First-principles data

180° domain wall of (010) orientation in HfO2 in its polar orthorhombic Pca2_1 structure, with the tetragonal pattern reversed and the polar layers shifted by half a cell, strained across the polar axis by +1.5% along a and 0% along b
functional: r2SCAN+rVV10
average bond length of Hf in the domain interior: 2.151 angstrom
average hafnium bond length at the domain wall: 2.151 angstrom
average Hf bond length at the saddle point of domain-wall motion: 2.136 angstrom

baddeleyite-type TiO2 with 4 Hf for Ti in 8 formula units, single stress-free SQS cell, P1
functional: r2SCAN+rVV10
remark: not checked against measurements; functionals give different forms of the baddeleyite-type cell; the baddeleyite-type cell's phonons weren't tested
⟨Hf–X⟩ bond length: 2.110 angstrom
effective coordination number of Hf: 6.5
⟨Ti–X⟩ bond length: 1.935 angstrom
effective coordination number of Ti: 5.2

the 180° domain wall on (010) in polar orthorhombic (Pca21) Hf0.5Zr0.5O2, with the tetragonal pattern kept and the polar layers shifted by half a cell, cations ordered in planes that alternate along c, at -2% biaxial strain across the polar axis
functional: r2SCAN+rVV10
average bond length of Hf in the domain interior: 2.126 angstrom
average bond length of Zr in the domain interior: 2.142 angstrom
average hafnium bond length at the domain wall: 2.159 angstrom
average zirconium bond length at the domain wall: 2.175 angstrom
average Hf bond length at the saddle point of domain-wall motion: 2.206 angstrom
average Zr bond length at the saddle point of domain-wall motion: 2.214 angstrom

180° domain wall of (010) orientation in Hf0.929La0.036Ta0.036O2 in its polar orthorhombic Pca2_1 structure, tetragonal component switched, polar layers matched across the boundary, locally orthorhombic Pbca, one sample of random alloy disorder on 168 sites
functional: r2SCAN+rVV10
average bond length of Hf in the domain interior: 2.148 angstrom
average bond length of La in the domain interior: 2.383 angstrom
average bond length of Ta in the domain interior: 2.069 angstrom
average hafnium bond length at the domain wall: 2.144 angstrom

the 180° domain wall on (010) in polar orthorhombic (Pca21) Hf0.929Y0.036Nb0.036O2, with the tetragonal pattern reversed and the polar layers in register, which is locally Pbca, one random arrangement of 168 sites
functional: r2SCAN+rVV10
average bond length of Hf in the domain interior: 2.145 angstrom
average bond length of Y in the domain interior: 2.272 angstrom
average bond length of Nb in the domain interior: 2.072 angstrom
average hafnium bond length at the domain wall: 2.142 angstrom

a (001) superlattice of anatase TiO2 and HfO2, 1 and 1 cation planes in turn, stress-free, space group C2
functional: r2SCAN+rVV10
remark: not checked against measurements
⟨Hf–X⟩ bond length: 2.053 angstrom
shortest bond distance involving hafnium: 2.023 angstrom
effective coordination number of Hf: 5.9
largest Hf displacement magnitude u_max from ideal positions: 0.02 angstrom
⟨Ti–X⟩ bond length: 1.957 angstrom
shortest bond distance involving titanium: 1.883 angstrom

(011) wall between head-to-tail 90° domains in the polar o-phase (Pca21) of Zr0.75Hf0.25O2, a twin that exchanges b and c, by the operation (-a,c,b), cations ordered with one Hf in each 12-atom cell
functional: r2SCAN+rVV10
average bond length of Hf in the domain interior: 2.145 angstrom
average bond length of Zr in the domain interior: 2.160 angstrom
average zirconium bond length at the domain wall: 2.181 angstrom
average hafnium bond length at the domain wall: 2.140 angstrom
average Hf bond length at the saddle point of domain-wall motion: 2.192 angstrom
average Zr bond length at the saddle point of domain-wall motion: 2.183 angstrom

180° domain wall of (010) orientation in Hf0.929Ti0.071O2 in its polar orthorhombic Pca2_1 structure, tetragonal component switched, polar layers matched across the boundary, locally orthorhombic Pbca, one sample of random alloy disorder on 168 sites
functional: r2SCAN+rVV10
average bond length of Hf in the domain interior: 2.141 angstrom
average bond length of Ti in the domain interior: 2.077 angstrom
average hafnium bond length at the domain wall: 2.141 angstrom